{"formula": "Br3CsIn", "sg": "P-1, triclinic", "xc": "PBEsol", "formation energy [eV/atom]": -1.35}
{"formula": "LaAg3Zn2", "sg": "P63/mmc", "xc": "r2SCAN-L", "remark": "doubtful: it includes the strain energy of another functional's geometry", "formation energy [eV/atom]": -0.21}
{"formula": "InIrRhZn", "sg": "P-43m, cubic", "xc": "LDA", "remark": "doubtful: it includes the strain energy of another functional's geometry", "formation energy [eV/atom]": -0.27}
{"formula": "Al3As2Ga3Sb4", "sg": "C222, orthorhombic", "xc": "SevenNet-l3i5 (machine-learned potential)", "formation energy [eV/atom]": 0.01}
{"formula": "C2TcU", "sg": "Pnma, orthorhombic", "xc": "SevenNet-0 (machine-learned potential)", "formation energy [eV/atom]": -0.27}
{"formula": "SrPtAs", "sg": "I41md", "xc": "PET-MAD-S 1.6 (machine-learned potential)", "formation energy [eV/atom]": -1.17}
{"formula": "BaP3Pt2", "sg": "P21/c, monoclinic", "xc": "r2SCAN", "formation energy [eV/atom]": -1.05}
{"formula": "Li2BeGeSe4", "sg": "I-4", "xc": "PBEsol", "formation energy [eV/atom]": -0.79}